When trigonal YTlGeBr6(11-20) [P312] (10.8-Å-thick slab) is calculated with hybrid DFT (HSE06), the calculated band gap E_g is 4.1 eV.
We ran hybrid DFT (HSE06) on a (100)-oriented slab of HfPtPd2 (thickness ≈ 10 Å, indexed as {110} in the underlying tetragonal cell, Cu substituted for the outermost Pd) and found that its calculated band gap E_g is 0.0 eV.
We ran hybrid DFT (HSE06) on tetragonal ZrTaC2(100) [P4/nmm] (8.0-Å-thick slab) and found that its calculated band gap E_g is 0.0 eV.
When tetragonal PdIn4(101) [P4/nbm] (8.5-Å-thick slab) is calculated with DFT (LDA), the calculated band gap E_g is 0.0 eV.